crystal & space group & theory & remark & result \\
\hline
Ag$_4$AuGa & Amm2 & r2SCAN meta-GGA & - & plasma frequency 6.59 eV; rms Fermi velocity ⟨v_F²⟩^(1/2) 10.7 ×10⁵ m/s; product of electrical resistivity ρ and carrier mean free path λ 12.7 ×10⁻¹⁶ Ω m²; minimum unscreened plasma frequency 5.76 eV; ħω_p (max) 7.22 eV; resistivity–mean free path product along the best axis 11.3 ×10⁻¹⁶ Ω m² \\
C$_6$H$_8$O$_4$Zn & P$\bar{1}$ & r²SCAN+rVV10 shifted to the HSE06 gap & - & static refractive index n(0) 1.60; optical dielectric constant 2.57; index of refraction at 589 nm 1.62; long-wavelength birefringence 0.122; birefringence at a wavelength of 589 nm 0.128; Abbe coefficient 61 \\
Zn$_2$TiO$_4$ & Imma & r2SCAN meta-GGA & - & C44 84.5 GPa; C55 79.7 GPa; C66 39.2 GPa \\
MnPdSb$_4$ & P2/m & r2SCAN meta-GGA & - & C46 1.2 GPa \\
KHg$_2$AlSe$_4$ & I222 & r²SCAN+SOC & - & r²SCAN energy gap with spin-orbit interaction 1.35 eV \\
HoRuB$_4$ & Pbam & r2SCAN meta-GGA & metallic, and in good metals electrons carry most of the heat & Pugh's ductility index (B/G) 1.23; P-wave velocity V$_P$ 7.60 km/s; shear wave velocity 4.75 km/s; average sound velocity 5.24 km/s; Θ$_D$ 723 K; amorphous limit of the lattice thermal conductivity 2.0 W/mK \\
NiAl & R$\bar{3}$ & r2SCAN meta-GGA & - & Ni 3d partial density of states at the Fermi level per eV per Ni atom 0.31; Al 3p partial density of states at the Fermi level per eV per Al atom 0.18 \\
MgPtIn$_4$ & I4/mcm & r2SCAN meta-GGA & - & L* 85; a* (CIELAB colour) -1; b* -1; C* (CIELAB color) 2 \\
Sr2MgCu4Ga3 & P-4m2 & r2SCAN meta-GGA & - & V$_{zz}$ at the Sr nucleus 1.48 ×10²¹ V/m²; η$_Q$(Sr) 0.16; unsigned quadrupole coupling constant (QCC) of Sr 10.9 MHz; Sr NQR frequency ν$_{NQR}$ (highest line) 1.81 MHz; V$_{zz}$ at the Mg nucleus 0.65 ×10²¹ V/m²; η$_Q$(Mg) 0.00 \\
Pt$_6$AuZn & P4/mmm & r2SCAN meta-GGA & - & L* 87; a* (CIELAB colour) -1; b* 5; C* (CIELAB color) 5 \\
CeOF & P4/nmm & HSE06 hybrid DFT & - & calculated band gap 3.88 eV \\
Ca$_2$Cu$_6$Ge$_5$ & I4/mmm & r2SCAN meta-GGA & - & unscreened Drude plasma energy 5.31 eV; minimum unscreened plasma energy over polarizations 4.51 eV; lowest bulk plasmon energy 14.96 eV; plasmonic quality factor −ε$_1$/ε$_2$ at 633 nm 1.1; absorptance averaged over the solar spectrum in the opaque limit 37 %; visible light transmittance of a 10 nm film 56 % \\
Sr2SiS4 & P21/m & r2SCAN meta-GGA & - & C46 -3.8 GPa \\
Gd4RhIn & F-43m & r2SCAN meta-GGA & - & volume per atom 27.2 Å³/atom \\
BaPb$_2$Se$_3$ & Immm & r²SCAN+SOC & - & valence-band spin splitting Δ$_v$ 0.00 meV; valence-band linear Rashba/Dresselhaus spin-splitting coefficient 0.00 eV Å; energy separation of the spin-split conduction bands 0.00 meV; conduction-band spin-splitting constant α 0.00 eV Å \\
GdCuSb2 & P4/nmm & r2SCAN meta-GGA & - & magnitude of m$_s$(Gd) with SOC 7.06 μ_B \\